First-principles data

compound  case  method  remark  result
Mg/Hf co-substituted wurtzite GaN with cation-site fractions of 25% Mg and 25% Hf  no applied stress, one SQS realization with cell contents Ga24Mg12Hf12N48, uniformly poled (one domain)  r2SCAN  the same calculation in r2SCAN+rVV10 missed its lab check  piezoelectric coefficient d33 22.5 pm/V; piezoelectric coefficient d31 -7.8 pm/V; piezoelectric coefficient d15 -3.0 pm/V; effective piezoelectric coefficient d33,f of a clamped film along c 12.84 pm/V
amorphous oxide with a metal composition of In:Ga:Zn = 3:1:1  O atom (bonded to 2 Ga and 1 Zn at 1.83 to 1.97 Å), quenched, defect-free, sample ID 4  HSE06 on r²SCAN geometries  such values missed their lab check; a learned potential made the glass  ¹⁷O quadrupole coupling constant (C_Q) 4.78 MHz